Simulation summary

NbW3S3Se5 [Pm], neutral selenium vacancy defect (Vac_{Se}) (site 4 of 5), periodic cell with 24 atoms / optB88-vdW (remark: doubtful: the average over energy may be far from the value at the Fermi level itself, and can even change the other way) / density of states within about 0.4 eV of the Fermi level 0.203 states/eV per atom